Q: What does r2SCAN give for off-center C_Ni paired with off-center N_Ni in orthorhombic NiSi (nickel silicide) in Pnma, no. 62 (MnP type structure, 96-site supercell, 3.17 Å apart, on lattice sites 3.34 Å apart, sharing 1 host neighbour, C beside 4 Si and 1 Ni, N beside 3 Si and 1 Ni)?
A: The d_min(N-Si) is 1.80 Å and the off-centre shift of nitrogen relative to its lattice site is 1.04 Å.